Calculated properties

ordered Hf₀.₂₅Zr₀.₅Ti₀.₂₅N (R3m, No. 160), O_N center (next to 3 Hf and 3 Ti), 1-in-16 replacement by PBE => substitutional energy -1.50 eV
SnCu₄Mg (F-43m, No. 216), Li_Mg center, 1-in-4 replacement by PBE => substitutional energy 0.02 eV
ordered Sn₀.₂Si₀.₈C (Cm, No. 8), B_C center (site 5 of 5), 1-in-15 replacement by PW91 (remark: doubtful: it includes the strain energy of another functional's geometry) => substitutional energy 1.65 eV
AlGa₃In₂N₆ (P3m1, No. 156), Pb_In center (site 2 of 2), 1-in-8 replacement by PBE+D3(BJ) (remark: doubtful: it includes the strain energy of another functional's geometry) => substitutional energy 2.14 eV
ordered Ta₀.₅Nb₀.₅SiC₂ (P3m1, No. 156), Ga_Si center (site 1 of 2), 1-in-8 replacement by PBEsol => substitutional energy 0.80 eV
AlGa₂NAs₂ (Imm2, No. 44), Sn_Ga center (next to 4 As), 1-in-10 replacement by PET-OMAD-S (machine-learned potential) => substitutional energy 0.90 eV
ordered Sn₀.₅Ge₀.₂₅Si₀.₂₅ (P3m1, No. 156), As_Si center (next to 4 Sn), 1-in-8 replacement by PBEsol => substitutional energy 0.06 eV
ordered Si₁.₅Ge₁.₅N₄ (Cc, No. 9), C_N center (site 4 of 8), 1-in-16 replacement by PBEsol => substitutional energy 3.19 eV
3C-silicon carbide (F-43m, No. 216), P_C center, 1-in-27 replacement by MS2 (remark: doubtful: it includes the strain energy of another functional's geometry) => substitutional energy 2.30 eV
Cd2Sn2AsP3 (C2), Zn substituting for Cd, 1 in 8 by PET-OMat-S (machine-learned potential) => substitutional energy -0.24 eV
Ca3AsCl3 (Pm-3m), O substituting for Cl, 1 in 12 by MACE-MPA-0 (machine-learned potential) => substitutional energy -0.26 eV
WMoCuAl5 (P4/mmm), Pd substituting for Cu, 1 in 4 by optB88-vdW (remark: doubtful: it includes the strain energy of another functional's geometry) => substitutional energy 0.14 eV
ZrAl (P-6m2, No. 187), vanadium-on-zirconium substitution, 1-in-18 replacement by MACE-MPA-0 (machine-learned potential) => substitutional energy 0.90 eV
FeB-type lanthanum monosilicide, As_Si center, 1-in-16 replacement by PBEsol => substitutional energy -0.70 eV
Hf₅N₅O₂ (C2/m, No. 12), Zr_Hf center (next to 4 N and 2 O), 1-in-15 replacement by rev-vdW-DF2 (remark: doubtful: it includes the strain energy of another functional's geometry) => substitutional energy 0.30 eV
ordered Hf₀.₂₅Ti₀.₇₅O₂ (P2, No. 3), Nb_Ti center (site 2 of 3), 1-in-6 replacement by SevenNet-0+D3(BJ) (machine-learned potential) => substitutional energy 1.74 eV
BiNb₆Sb (Pm-3, No. 200), Sn_Sb center, 1-in-4 replacement by r2SCAN => substitutional energy 0.46 eV
hcp Al (P63/mmc), In substituting for Al, 1 in 48 by r2SCAN => substitutional energy 0.93 eV
ordered Ga₀.₇₅Al₀.₂₅As (Pmm2, No. 25), Ge_Al center, 1-in-4 replacement by PBEsol (remark: doubtful) => substitutional energy 1.57 eV
Al₂GaN₃ (Cm, No. 8), Ge_Al center (site 2 of 4), 1-in-8 replacement by PET-OMat-S (machine-learned potential) => substitutional energy 3.68 eV
Ge4TeSe3 (R3m), Sb substituting for Te, 1 in 4 by PBEsol => substitutional energy 0.61 eV
SnNbHfS₆ (P3m1, No. 156), Se_S center (site 5 of 6), 1-in-24 replacement by PBE (remark: doubtful: it includes the strain energy of another functional's geometry) => substitutional energy 0.20 eV
Al₁₂W₂NbTi (Fmmm, No. 69), Hg_Al center (next to 8 Al, 1 Nb, 1 Ti and 2 W), 1-in-24 replacement by PBE (remark: doubtful: it includes the strain energy of another functional's geometry) => substitutional energy 1.11 eV
ordered W₀.₅Mo₀.₅OS (P-6m2, No. 187), Al_Mo center, ε_biaxial = -1%, strain plane (0001) in the ordered-cell basis, doping level 1/4 by PBEsol (remark: doubtful: it includes the strain energy of another functional's geometry) => substitutional energy 1.24 eV